First-principles data

At the evGW@r2SCAN level, Li6BiSb in No. 123 (superlattice with 1/1 periodicity) shows a theoretical band gap E_g of 1.07 eV.

According to DFT (r2SCAN), BaSrZnSeO6 in No. 216 has a volume of 12.2 Å³ per atom.